{"compound": "orthorhombic Al4As2O9", "space_group": "Pbam, No. 55", "method": "r²SCAN", "mean Bader charge (Al) [e]": 2.59, "mean Bader charge (As) [e]": 1.84, "mean Bader charge (O) [e]": -1.56}
{"compound": "tetragonal AgYSb2", "space_group": "P4/nmm, No. 129", "method": "r²SCAN", "mean Bader charge (Y) [e]": 1.69, "mean Bader charge (Ag) [e]": -0.14, "mean Bader charge (Sb) [e]": -0.77}
{"compound": "Mg2VNi3Sb3", "space_group": "Cc", "method": "r²SCAN", "mean Bader charge (Mg) [e]": 1.61, "mean Bader charge (V) [e]": 1.12, "mean Bader charge (Ni) [e]": -0.86, "mean Bader charge (Sb) [e]": -0.59}
{"compound": "KAsF6", "space_group": "R-3", "method": "r²SCAN", "mean Bader charge (K) [e]": 0.93, "mean Bader charge (As) [e]": 3.27, "mean Bader charge (F) [e]": -0.70}
{"compound": "La2Rh3PtAs4", "space_group": "P-4m2", "method": "r²SCAN", "mean Bader charge (La) [e]": 1.61, "mean Bader charge (Rh) [e]": -0.47, "mean Bader charge (Pt) [e]": -0.70, "mean Bader charge (As) [e]": -0.27}
{"compound": "orthorhombic Cu5Pt2Ni", "space_group": "Pbam, No. 55", "method": "r²SCAN", "mean Bader charge (Ni) [e]": 0.23, "mean Bader charge (Pt) [e]": -0.69, "mean Bader charge (Cu) [e]": 0.23}
{"compound": "orthorhombic Mn3LaCa2O9", "space_group": "Pnma, No. 62", "method": "r2SCAN+U", "mean Bader charge (Ca) [e]": 1.61, "mean Bader charge (La) [e]": 2.16, "mean Bader charge (Mn) [e]": 1.94, "mean Bader charge (O) [e]": -1.24}
{"compound": "triclinic C14H26N4", "space_group": "P-1, No. 2", "method": "r2SCAN+rVV10", "mean Bader charge (C) [e]": 0.20, "mean Bader charge (H) [e]": 0.01, "mean Bader charge (N) [e]": -0.78}
{"compound": "hexagonal GaInPd2Ti2", "space_group": "P-6m2, No. 187", "method": "r²SCAN", "mean Bader charge (Ti) [e]": 1.23, "mean Bader charge (Pd) [e]": -1.17, "mean Bader charge (In) [e]": 0.00, "mean Bader charge (Ga) [e]": -0.13}
{"compound": "tetragonal CuNi15V4", "space_group": "P4/mmm, No. 123", "method": "r²SCAN", "mean Bader charge (V) [e]": 1.15, "mean Bader charge (Ni) [e]": -0.31, "mean Bader charge (Cu) [e]": 0.02}
{"compound": "tetragonal Ga4ZnPd3Sr2", "space_group": "P-4m2, No. 115", "method": "r²SCAN", "mean Bader charge (Sr) [e]": 1.41, "mean Bader charge (Pd) [e]": -0.97, "mean Bader charge (Zn) [e]": -0.16, "mean Bader charge (Ga) [e]": 0.07}
{"compound": "NbMn2Pt9", "space_group": "P4/mmm", "method": "r²SCAN", "mean Bader charge (Nb) [e]": 1.75, "mean Bader charge (Mn) [e]": 1.11, "mean Bader charge (Pt) [e]": -0.44}
{"compound": "hexagonal Pb3NiTm5", "space_group": "P63/mcm, No. 193", "method": "r²SCAN", "mean Bader charge (Tm) [e]": 1.44, "mean Bader charge (Ni) [e]": -1.61, "mean Bader charge (Pb) [e]": -1.86}
{"compound": "tetragonal Al2PdHf", "space_group": "P4/mmm, No. 123", "method": "r²SCAN", "mean Bader charge (Hf) [e]": 0.63, "mean Bader charge (Pd) [e]": -1.98, "mean Bader charge (Al) [e]": 0.68}
{"compound": "rhombohedral RuCo2Sc4", "space_group": "R-3m, No. 166", "method": "r²SCAN", "mean Bader charge (Sc) [e]": 1.36, "mean Bader charge (Co) [e]": -1.84, "mean Bader charge (Ru) [e]": -1.76}
{"compound": "CuAuAl", "space_group": "Ama2", "method": "r²SCAN", "mean Bader charge (Cu) [e]": -0.27, "mean Bader charge (Au) [e]": -1.54, "mean Bader charge (Al) [e]": 1.81}